1. the gas-phase dissociation TaCl5(CO)⁻ → TaCl5⁻ + CO: ωB97M-V//ωB97X-D3(BJ) (remark: not checked against measurements; far from the other functionals) dissociation energy at 0 K 0.54 eV
2. fluorinated ZnO(10-10) in the wurtzite structure, 11.9×10¹⁴ F/cm², reaction Zn* + F* + Ga(NMe2)3(g) → Zn(NMe2)* + GaF(NMe2)2(g) at a top Zn atom (originally bonded to 4 F and 1 O), 1.34 nm² cell: ωB97M-V//r²SCAN+rVV10 (remark: not checked against measurements; the surface is metastable, as it has a lower form) ligand-uptake reaction energy -0.81 eV
3. cobalt metal (P6<sub>3</sub>/mmc), Si randomly substituted for Co, 12.0 per 100 lattice sites, begun with parallel moments: DFT-PBEsol shortest Si–Si distance 2.46 Å, d<sub>min</sub>(Si–Co) 2.28 Å, shortest Co–Co distance 2.35 Å
4. gas-phase dissociative ionization e⁻ + ZnCl(OEt) → Zn(OEt)⁺ + Cl + 2 e⁻: r²SCAN-D4//ωB97X-D3(BJ) (remark: not checked against measurements) thermodynamic energy threshold E<sub>thr</sub> at 0 K 12.68 eV
5. clean molybdenum (110) surface, reaction HfCl4 → HfCl3* + Cl* at a full inhibitor layer of aniline (bound by aniline → C6H6N* + ½ H2; 2.6 per nm²), 1.54 nm² cell, gas at 10 Pa: transition-state theory on optB88-vdW//r²SCAN+rVV10 (remark: not checked against measurements; an unconfirmed saddle; the inhibitors move aside, over an unknown barrier; the product can fall back, so it assumes a further step that takes 1 s; with estimated vibrations) log10 of net reaction events per site per second at 150 °C, disregarding competing reactions -6.7, log10 of net reaction events per site per second at 250 °C, disregarding competing reactions -8.0, log10 of net reaction events per site per second at 350 °C, disregarding competing reactions -8.8
6. the gas-phase dissociation NHCl → NH + Cl: CCSD(T)//ωB97X-D3(BJ) (remark: not checked against measurements) BDE(0 K) 2.57 eV
7. otherwise hydrogen-covered silicon (001)-(2×1) surface, reaction Ge2H6(g) → GeH3* + GeH3* (dissociative adsorption; GeH3 goes to the Si atom and GeH3 to the As atom) at the two atoms of one dimer (bare Si and bare As), 2.36 nm² cell: transition-state theory on rev-vdW-DF2//r²SCAN+rVV10 (remark: r2SCAN+rVV10 missed its lab check on barriers) lg(r/s⁻¹) per free surface site, gas → TS, 1 Torr, 400 °C 0.7, lg(r/s⁻¹) per free surface site, gas → TS, 1 Torr, 600 °C 1.1, lg(r/s⁻¹) per free surface site, gas → TS, 1 Torr, 800 °C 1.4, lg(r/s⁻¹) per free surface site, gas → TS, 1 Torr, 1000 °C 1.6, common logarithm of the rate constant in s⁻¹ for the adsorbed reactant to cross the barrier at 400 °C 8.8, common logarithm of the rate constant in s⁻¹ for the adsorbed reactant to cross the barrier at 600 °C 9.7
8. In2O3 (Ia-3) with Sb on 3.12% of the In sites (9.5×10²⁰ cm⁻³), periodic array of neutral dopants, site beside 6 O, at the undoped r2SCAN lattice, site symmetry -3, no spin-orbit coupling: DFT-r2SCAN (remark: not checked against measurements; another form is close in energy, and other methods may prefer it) Fermi level referenced to the CBM in the charged, jellium-compensated undoped cell with as many conduction electrons 1.702 eV
9. Ni<sub>3</sub>Sn<sub>2</sub> (Pnma), r2SCAN structure, axes b < a < c: DFT-PBEsol average Fermi velocity 3.86 ×10⁵ m/s
10. monoclinic ZrO<sub>2</sub>(-111) with a bridging hydroxyl coverage of 4.5 OH/nm², reaction O-H* + O-Zr(C5H5)(NMe2)2* → (O)2Zr(C5H5)(NMe2)* + HNMe2 (later ligand exchange; following O-H* + ZrCp(NMe2)3 → O-Zr(C5H5)(NMe2)2* + HNMe2; the grafted Zr is bonded to two O of the surface), 1.33 nm² cell: r²SCAN+rVV10 (remark: this method missed its lab check on barriers; a higher saddle may lie on the way; may be largely strain) forward activation energy 0.83 eV, backward barrier from the adsorbed products 0.67 eV
11. non-crystalline SiO<sub>2</sub> carrying 4.1 OH per nm² of surface, O atom (in O2S; bonded to S, and to Si of the surface; accepting an H bond from O) of reacted SO2 (inserted into a surface Si-O bond), coverage 0.69 per nm²: r²SCAN ΔSCF on r²SCAN+rVV10 geometries (remark: its lab check passed, but had no case like this; one small patch, and a learned potential made the glass; the surface is metastable, as it has a lower form; other products may be lower) binding energy E<sub>b</sub> of the oxygen 1s level with respect to the vacuum level of the surface without adsorbates (calibrated to one measured line) 539.01 eV, O 1s BE shift from the substrate signal 0.81 eV, O 1s CLS in the initial-state approximation, relative to the substrate peak 1.16 eV, final-state (screening) contribution to the O 1s binding energy shift from the substrate line -0.35 eV
12. Cl substituting for Si at the coincidence interface of Si-terminated CoSi2(111) with two sheets of graphene, one solute atom per 1.10 nm², matched at 3:7 surface cells, rotated by 10.9°, graphene strained by 0.1% and 0.1%: r²SCAN+rVV10 (remark: not checked against measurements; an idealized interface, with no sites tried inside the graphene) minimum segregation energy over all sites, relative to a substitutional site in bulk CoSi<sub>2</sub> (negative if bound) -3.43 eV
13. clean ruthenium (0001) surface, reaction Ru(EtCp)2 → C14H17Ru* + H* (by C-H scission; Ru(EtCp)2 = bis(ethylcyclopentadienyl)ruthenium) at a full inhibitor layer of acetylacetone (enol) (bound by Hacac → C5H7O2* + ½ H2; 2.5 per nm²), 1.57 nm² cell: r²SCAN+rVV10 (remark: not checked against measurements; from a constrained structure, not a true saddle; the inhibitors move aside, over an unknown barrier) TS energy relative to separated reactants 0.08 eV, activation barrier from the adsorbed state 1.03 eV, ΔE‡ shift of the TS level by the inhibitor (inhibited − uninhibited, best site on each) 2.37 eV
14. substitution of NH<sub>3</sub> for H<sub>2</sub>O in aqueous [RuO(H<sub>2</sub>O)<sub>5</sub>]²⁺ to form [RuO(NH<sub>3</sub>)(H<sub>2</sub>O)<sub>4</sub>]²⁺: ωB97M-V/SMD//B3LYP-D4 with no outer waters (remark: not checked against measurements, and ωB97M-V/SMD's mean absolute error on binding constants is 8.1 log units) log K at 25 °C 12.3, standard reaction free energy ΔG° at 25 °C -70.1 kJ/mol
15. 4H-carborundum (P6<sub>3</sub>mc), N<sub>i</sub>, 4H polytype, charge +2, spin 1/2, about Cs symmetry: DD-PBE0 on HSE06 geometries combined contribution of all carbon atoms to the net spin magnetisation 0.38 electrons, combined contribution of all nitrogen atoms to the net spin magnetisation 0.44 electrons, combined contribution of all silicon atoms to the net spin magnetisation 0.17 electrons
16. rutile-phase TiO<sub>2</sub> containing 2 Ga in place of Ti and 1 vacant O site per 8 formula units, lowest arrangement found, (101) film clamped to the lattice of SnO2, space group P1, the ideal rutile cell's axes: r²SCAN+rVV10 (remark: not checked against measurements; for one orientation of the dopants) unit-cell dimension a 4.711 Å, lattice constant b 4.748 Å, unit-cell edge length c 2.955 Å, unit-cell volume per formula unit (V/Z) 32.96 Å3, largest departure of a unit-cell angle from 90° 3.6 deg
17. cobalt disilicide, densely packed, square-faceted A step on the (111) facet, fluorite structure, unreconstructed, terrace ending in a whole Si-Co-Si layer, one layer high, from the vicinal (335) surface with terraces 11.9 Å wide, third lowest-energy edge termination in PBEsol at midway chemical potentials, whose least coordinated atom is Co with 4 neighbours, with 1 fewer Si atom per period than the crystal and its terraces would have, mean over the Co atoms with 7 neighbours within 2.76 Å: DFT-PBEsol atomic shift from the bulk-truncated position perpendicular to the vicinal plane (positive toward the vacuum) 0.02 Å, mean bond strain with respect to the bulk crystal -0.5 %, mean energy of the filled d states (E<sub>F</sub> set to zero) -2.17 eV
18. decomposition of *CCHCHCCHC to *CHCCHCHC and *C on O-modified Rh(111) (O adatom coverage 6.0 nm⁻²), 1.01 nm² cell: harmonic transition-state theory on r²SCAN+rVV10//rev-vdW-DF2 (remark: the same calculation in rev-vdW-DF2 missed its lab check on clean surfaces' barriers; the layer rearranges into a higher form than its reference, and a lower one may exist; the slab's lower magnetic state isn't used) log₁₀ of the forward rate constant k<sub>f</sub> (s⁻¹) at 200 °C -1.5, log₁₀ of the forward rate constant k<sub>f</sub> (s⁻¹) at 300 °C 1.0, log₁₀ of the forward rate constant k<sub>f</sub> (s⁻¹) at 400 °C 2.8, log10 of the reverse rate constant in s⁻¹ at 300 °C, per site at unit coverages 2.7
19. Cu<sub>2</sub>O(100) with a bridging OH density of 5.6 nm⁻², as a model of the native oxide on Cu, inhibitor layer of butanethiol (bound by BuSH + OH* → C4H9S* + H2O), 1.43 nm² cell: optB88-vdW//r²SCAN+rVV10 (remark: r2SCAN+rVV10 missed its lab check on layers' densities and losses) saturation coverage, until sites run out or further molecules gain over 0.5 eV less than the first 5.6 molecules per nm²
20. wurtzite Ga<sub>0.75</sub>Sc<sub>0.25</sub>N with 16.7% Al on the cation sublattice, stress-free, one quasi-random Ga28Sc12Al8N48 cell: DFT-r2SCAN (remark: the same calculation in r2SCAN+rVV10 missed its lab check) ε<sub>∞</sub>,⊥ 5.45, out-of-plane optical dielectric constant (parallel to c) 5.61
21. Ga–Cs pair (neutral atoms, isolated), lowest electronic state found, relative to the separate atoms: scalar-relativistic Hartree-Fock (remark: not checked against measurements) two-body interaction energy at 1.3 Å separation 62.09 eV, two-body interaction energy at 1.4 Å separation 44.01 eV, two-body interaction energy at 1.5 Å separation 31.47 eV, two-body interaction energy at 1.6 Å separation 22.68 eV, two-body interaction energy at 1.8 Å separation 12.05 eV, two-body interaction energy at 2 Å separation 6.570 eV
22. amorphous In-Ga oxide (In:Ga = 1:5), O vacancy holding one H (charge 0; as H on metal; the missing O was bonded to 3 Ga; nearest metals Ga at 1.7 Å, Ga at 1.9 Å, Ga at 2.2 Å, In at 3.1 Å and Ga at 3.4 Å): DFT-r2SCAN (remark: not checked against measurements; a learned potential made the glass; this form is never the stable one in HSE06) standard deviation of the full EPR spectrum due to In, Ga and H hyperfine splittings 663.5 mT, rms width of the whole ESR spectrum from In, Ga and H hyperfine coupling with the dominant nucleus omitted 11.7 mT, PR_spin (fraction of cell, ≈180 atoms) 0.029
23. Si–H cleavage reaction of Si(OH)F<sub>2</sub>-H with OH⁻ in water, 3 further explicit waters, etchant at 1 mol/L, associative path: r²SCAN-D4/SMD//B3LYP-D4 (remark: this method missed its lab check) free energy of the pre-reaction complex with respect to the isolated reactants at 25 °C -38.9 kJ/mol, ΔG<sub>TS1</sub> vs. isolated reactants (Si–O bond making plus 2 H transfers, T = 25 °C) 10.3 kJ/mol, relative Gibbs energy of intermediate 1 (adduct, 25 °C, separated reactants = 0) -52.2 kJ/mol, ΔG‡(TS2) with respect to the separated reactants for Si–H bond scission at 25 °C 6.3 kJ/mol, relative Gibbs energy ΔG of INT2 (bond cleaved, incoming group bound to the central atom, 25 °C, separated reactants as zero) -11.8 kJ/mol, TS3 Gibbs energy vs. free reactants (2 H transfers, 25 °C) -12.5 kJ/mol
24. wolfram (Im-3m), iron replacing tungsten at the pure edge (1/2)⟨111⟩ dislocation, Burgers vector 1/2⟨111⟩, line along ⟨112⟩, glide plane (110), one defect per 7.7 Å of line: r²SCAN on PBEsol geometries (remark: this method missed its lab check; relaxed with another moment than this method's) segregation energy to the dislocation, sign chosen so that positive means attraction 1.13 eV
25. gas-phase reaction AlH3 → AlH + H2: ωB97M-V//PBE0-D3(BJ) (remark: not checked against measurements) reaction enthalpy change, ΔH<sub>rxn</sub> (298 K) 120.3 kJ/mol, Δ<sub>r</sub>G (298 K, 1 bar) 87 kJ/mol, Δ<sub>r</sub>G (500 K, 1 bar) 64 kJ/mol, Δ<sub>r</sub>G (700 K, 1 bar) 41 kJ/mol
26. 2H-MoTe2 (P63/mmc), interstitial F: r²SCAN+rVV10 F–Te nearest-neighbour bond length for charge +1 1.97 Å
27. K (Im-3m): PBEsol + Boltzmann transport with electron-phonon scattering (remark: the same calculation in r2SCAN missed its lab check on Hall coefficients for a constant mean free path) ordinary low-field Hall coefficient R<sub>H</sub> at 295 K (negative for electrons) -4.41 ×10⁻¹⁰ m³/C, phonon-limited Hall mobility μ<sub>H</sub> at 295 K 74 cm2/V·s
28. Sr-substituted m-phase ZrO<sub>2</sub> (P21/c) with a Sr cation fraction of 3.12% and a compensating O-vacancy fraction of 1.56%, clamped to the polar phase's (111) plane at +3% biaxial strain, in its own lowest orientation, one quasi-random Zr31SrO63 cell: DFT (LDA) (remark: not checked against measurements) pseudocubic short-axis length 4.958 Å, median of the three pseudocubic lattice parameters 5.117 Å, longest pseudocubic lattice parameter 5.328 Å
29. monoclinic hafnium dioxide, (F<sub>i</sub> + F<sub>i</sub>) complex, charge -2, atom: O with 3 Hf at 2.06 to 2.12 Å, 1 F at 2.25 Å and 2 O at 2.46 to 2.67 Å, 2.3 Å from the defect: PBEsol ΔSCF on r²SCAN geometries (remark: such values missed their lab check) ΔE<sub>B</sub>(O 1s) relative to the same site in the perfect lattice -0.67 eV, O 1s core-level binding energy shift relative to the average over O sites in the perfect crystal -0.91 eV
30. gas-phase dissociation MoCl5(NHtBu) → MoCl5 + NHtBu: PBE0-D3(BJ)//ωB97X-D3(BJ) (remark: not checked against measurements; the neutral has a lower form) BDE(0 K) 1.35 eV
31. single In atom on freestanding 1H-WSe<sub>2</sub> monolayer with an Se divacancy formed by removing the top and bottom Se atoms of one column: HSE06+rVV10 on r²SCAN+rVV10 geometries (remark: not checked against measurements; the saddle is unconfirmed) E<sub>b</sub> for penetration through the sheet, from the landing site 3.05 eV
32. gas-phase protolysis MoH2Cp2 + HI → MoH2CpI + CpH: ωB97M-V//ωB97X-D3(BJ) (remark: this method missed its lab check on transition metals' reaction enthalpies) enthalpy change from reactants to products at 298 K 134.4 kJ/mol, reaction Gibbs free energy (T = 100 °C, p = 1 bar) 113.6 kJ/mol, reaction Gibbs free energy (T = 200 °C, p = 1 bar) 108.4 kJ/mol, reaction Gibbs free energy (T = 300 °C, p = 1 bar) 103.4 kJ/mol, reaction Gibbs free energy (T = 400 °C, p = 1 bar) 98.6 kJ/mol